mBEEF run on Ba3Ti2MoO9 [P-3m1], neutral missing O atom (v_O) (next to 1 Mo and 1 Ti), 30 atoms per supercell, pure elements as reference (remark: doubtful: it includes the strain energy of another functional's geometry) finished: energy of formation = 6.0 eV